Computed values

| Formula | Symmetry | Method | Result | experiment |
|---|---|---|---|---|
| NbSn2S6 (niobium tin sulfide) | R-3, no. 148 | rVV10 | elastic modulus C33 33.48 GPa; elastic modulus C44 9.94 GPa; Poisson's ratio (Voigt–Reuss–Hill average) 0.272 | - |
| SrLa2YRu | P4/mmm | DFT (PBEsol) | elastic modulus C33 75.33 GPa; elastic modulus C44 16.31 GPa; Drude plasma energy ħω_p averaged over directions 3.047 eV; free-carrier plasma energy in the ab plane 3.202 eV; c-axis Drude plasma frequency 2.711 eV; ρ0λ averaged over transport directions 19.12 10⁻¹⁶ Ω m² | - |
| FeSi (iron silicide) | R-3m, no. 166 | r2SCAN meta-GGA | elastic modulus C33 416.8 GPa; elastic modulus C44 156.3 GPa; Poisson's ratio (Voigt–Reuss–Hill average) 0.291; polycrystalline P-wave velocity 8.069 km/s; vt (polycrystal) 4.383 km/s; Debye temperature derived from elastic moduli 672.3 K | FeSi (B20, P213): Debye temperature = 680 K (from elastic constants) |
| BaMgAl3 | I-4m2 | HSE06 hybrid DFT | elastic modulus C33 91.51 GPa; elastic modulus C44 49.06 GPa; Poisson's ratio (Voigt–Reuss–Hill average) 0.186; polycrystalline P-wave velocity 5.518 km/s; vt (polycrystal) 3.426 km/s; Debye temperature derived from elastic moduli 384.3 K | - |
| Sr3MgIn2 | P4/mmm | DFT (PBEsol) | elastic modulus C33 33.82 GPa; elastic modulus C44 28.10 GPa; Drude plasma energy ħω_p averaged over directions 4.321 eV; free-carrier plasma energy in the ab plane 4.521 eV; c-axis Drude plasma frequency 3.891 eV; ρ0λ averaged over transport directions 16.42 10⁻¹⁶ Ω m² | - |
| SrTe2 | I4/mcm | r2SCAN meta-GGA | elastic modulus C33 54.33 GPa; elastic modulus C44 20.04 GPa; Poisson's ratio (Voigt–Reuss–Hill average) 0.250; polycrystalline P-wave velocity 3.409 km/s; vt (polycrystal) 1.969 km/s; Debye temperature derived from elastic moduli 198.4 K | - |
| W3VC4 | P-6m2 | DFT (PBEsol) | elastic modulus C33 910.7 GPa; elastic modulus C44 239.3 GPa; Poisson's ratio (Voigt–Reuss–Hill average) 0.234; polycrystalline P-wave velocity 7.209 km/s; vt (polycrystal) 4.246 km/s; Debye temperature derived from elastic moduli 650.1 K | - |
| BaMgAg intermetallic | P4/nmm, no. 129 | HSE06 hybrid DFT | elastic modulus C33 23.35 GPa; elastic modulus C44 10.60 GPa; Poisson's ratio (Voigt–Reuss–Hill average) 0.311; polycrystalline P-wave velocity 2.700 km/s; vt (polycrystal) 1.414 km/s; Debye temperature derived from elastic moduli 147.0 K | - |